Calculated properties

| compound | case | theory | remark | core-level Mo 3d5/2 binding energy (from the Fermi level, calibrated to one measured line) [eV] | core-level Mo 3d5/2 binding-energy shift (relative to the substrate's own line) [eV] |
|---|---|---|---|---|---|
| bare Mo(110) | surface Mo atom (bonded to 10 Mo, and to S of the adsorbate; level with the adsorbate-free surface's top heavy atom; one of 3 alike) beside reacted H2S (split into S (on Mo) and 2 × H (on Mo)), coverage 0.89 per nm² | PBEsol ΔSCF on r2SCAN+rVV10 geometries | other products may be lower | 227.79 | -0.11 |